DFT results

Fe₄Pt (101) (space group I4/mmm) by DFT (r2SCAN) → surface formation energy 2.27 J/m²
Cs₃NbCl₈ (0001) (space group P6₃mc) by r2SCAN+rVV10 (remark: may be polar) → surface formation energy 0.20 J/m²